a free-standing (111) film of 2 cation layers cut from non-polar orthorhombic (Pbcn) Hf0.5Zr0.5O2, indexed on a 4.9 × 5.7 × 5.2 Å cell, Hf and Zr in alternate planes, bare
functional: one-shot HSE06 on r²SCAN+rVV10 orbitals and geometries
remark: not checked against measurements; the film left that phase as it relaxed, and what it became depends on the search
excess energy per surface area (mean of both faces, relative to the crystal): 1.212 J/m²
energy relative to the bulk monoclinic (P21/c) phase: 996.7 meV per cation